{"compound": "C22H26CuF6N6O2Si", "space_group": "P-1", "method": "r²SCAN+rVV10", "mean Bader charge (N) [e]": -1.33, "mean Bader charge (H) [e]": 0.15, "mean Bader charge (Cu) [e]": 1.16, "mean Bader charge (Si) [e]": 3.41, "mean Bader charge (C) [e]": 0.32, "mean Bader charge (O) [e]": -1.19}